{"compound": "tetragonal InAlP₂", "space_group": "P4̄m2", "system": "substitutional gadolinium on the indium site (Gd(In))", "method": "r2SCAN with HSE06 band edges", "only thermodynamically stable charge state [e]": 0.00}
{"compound": "zinc blende GaP", "system": "substitutional scandium on the gallium site (Sc(Ga))", "method": "DFT-HSE06", "only thermodynamically stable charge state [e]": 0.00}
{"compound": "BiSbTe3", "space_group": "P2/m", "system": "As on Sb's site, an ordered alloy", "method": "DFT-HSE06", "remark": "this method missed its lab check", "only thermodynamically stable charge state [e]": 0.00}
{"compound": "cuprite (Cu₂O)", "system": "platinum interstitial (Ptᵢ)", "method": "DFT-HSE06", "remark": "a lower state may be missing; a further charge may be stable; this method missed its lab check", "only thermodynamically stable charge state [e]": 0.00}
{"compound": "luzonite-type Ga₃AlAs₄", "system": "argon interstitial (Arᵢ), an ordered alloy", "method": "DFT-HSE06", "remark": "a lower state may be missing; this method missed its lab check", "only thermodynamically stable charge state [e]": 0.00}
{"compound": "tellurobismuthite (Bi₂Te₃)", "system": "substitutional scandium on the bismuth site (Sc(Bi))", "method": "DFT-HSE06", "remark": "this method missed its lab check", "only thermodynamically stable charge state [e]": 0.00}
{"compound": "cubic Ga₇AlAs₈", "space_group": "F4̄3m", "system": "substitutional nitrogen on the arsenic site (N(As)), an ordered alloy, on the 16e site with 1 Al + 3 Ga neighbours at a mean 2.45 Å", "method": "DFT-HSE06", "only thermodynamically stable charge state [e]": 0.00}
{"compound": "cubic GaAl₃P₄", "space_group": "P4̄3m", "system": "substitutional erbium on the gallium site (Er(Ga)), an ordered alloy", "method": "DFT-HSE06", "only thermodynamically stable charge state [e]": 0.00}
{"compound": "cubic Al₄Sb₃As", "space_group": "P4̄3m", "system": "substitutional bismuth on the antimony site (Bi(Sb)), an ordered alloy", "method": "DFT-HSE06", "only thermodynamically stable charge state [e]": 0.00}
{"compound": "triclinic Ge₄Se₃S", "space_group": "P1̄", "system": "substitutional beryllium on the germanium site (Be(Ge)), an ordered alloy, on the 2i site with 1 S + 2 Se neighbours at a mean 2.53 Å", "method": "r2SCAN+rVV10 with HSE06 band edges", "remark": "a lower state may be missing", "only thermodynamically stable charge state [e]": 0.00}